First-principles data

| Crystal | Space group | Case | Functional | Remark | Highest phonon wavenumber at q = 0 (without LO–TO splitting) [cm^-1] |
|---|---|---|---|---|---|
| delafossite ScCuO2 | R-3m | [11-20], [1-100] shear strain component = +0.75% | DFT (PBEsol) | without LO-TO splitting | 693 |